{"compound": "C8H8O4Zn", "space_group": "P-1", "method": "r²SCAN+rVV10", "zinc 3d occupation number per atom": 9.9, "normalized first moment of the occupied Zn 3d projected density of states about the VBM [eV]": -4.41, "hydrogen 1s occupation number per atom": 0.7, "normalized first moment of the occupied H 1s projected density of states about the VBM [eV]": -4.79, "carbon 2p occupation number per atom": 2.7, "normalized first moment of the occupied C 2p projected density of states about the VBM [eV]": -4.59}
{"compound": "B2 Np1 Rh1 Ru2", "space_group": "Cmmm", "method": "r2SCAN", "NN Ru–B separation [Å]": 2.17, "NN Rh–B separation [Å]": 2.20, "dNN(Np–Np) [Å]": 2.96}
{"compound": "Ca1 Mg2 Ni1 Sr1", "space_group": "P4/mmm", "method": "r2SCAN", "hyperbolic window width [eV]": 0.00, "average interband contribution to Im(ε) in the 800–2500 nm range": 20}
{"compound": "Co1 Ru1 Sc6", "space_group": "I4/mmm", "method": "r2SCAN", "unscreened plasma frequency [eV]": 2.55, "root mean square (RMS) electron velocity on the Fermi surface [×10⁵ m/s]": 2.86, "product of electrical resistivity ρ and carrier mean free path λ [×10⁻¹⁶ Ω m²]": 24.2, "lowest plasma frequency ωp [eV]": 2.15, "largest intraband plasma frequency [eV]": 2.72, "figure of merit ρλ along the optimal transport axis [×10⁻¹⁶ Ω m²]": 21.6}
{"compound": "Ba2 Lu2 O5", "space_group": "Ima2", "method": "r²SCAN shifted to the HSE06 gap", "refractive index n along [100] at λ = 589 nm": 1.94, "index of refraction along b at a wavelength of 589 nm": 1.94, "refractive index nc at 589 nm": 1.93}
{"compound": "CaMg14CoO16", "space_group": "P4/mmm", "method": "r²SCAN+U", "ΔEf [eV atom⁻¹]": -2.91}
{"compound": "C2H16N2Na4O16P4Zn", "space_group": "P-1", "method": "r²SCAN+rVV10 shifted to the HSE06 gap", "refractive index n at 38° from [100] (λ = 589 nm)": 1.59, "RI (λ = 589 nm, close to the ac-plane normal)": 1.60, "refractive index at 589 nm at 34° to the c axis": 1.61}
{"compound": "Co3 O16 P4", "space_group": "P21/c", "method": "r²SCAN+U", "linear pressure coefficient of Eg [meV/GPa]": -35.0, "calculated band-gap deformation potential dE_g/d ln V [eV]": 0.96, "calculated dE_g^dir/d ln V [eV]": 1.30, "log-log slope of magnetic moment versus volume": 0.18, "inverse volume compressibility [GPa]": 27.5}